DFT results

When monoclinic V2RuIrRh8 (C2/m) (+1.2% shear strain between [100] and [010]) is calculated with optB88-vdW, the density of states N(E) averaged over approximately E$_F$ ± 0.4 eV is 0.945 states/eV per atom.
We ran PBEsol on HfPtS$_4$ (I4$_1$md) and found that its density of states N(E) averaged over approximately E$_F$ ± 0.4 eV is 0.444 states/eV per atom.
When ScMn$_3$S$_4$ (R$\bar{3}$m) is calculated with optPBE-vdW, the density of states N(E) averaged over approximately E$_F$ ± 0.4 eV is 0.491 states/eV per atom and the largest on-site spin moment is 4.047 Bohr magnetons.
When FeCo$_4$Pt$_6$Zn (Pmm2) is calculated with r²SCAN, the density of states N(E) averaged over approximately E$_F$ ± 0.4 eV is 0.696 states/eV per atom, the spin polarisation of the electronic states near the Fermi level is -57.36 % and the largest on-site spin moment is 3.269 Bohr magnetons.